DFT results

| formula | space group | theory | colour CIELAB (L*) | colour CIELAB (a*) | colour CIELAB (b*) | colour CIELAB (C*) |
|---|---|---|---|---|---|---|
| ZnPt3La2Si4 | P-4m2, #115 | r²SCAN | 72 | -2 | 0.00 | 2 |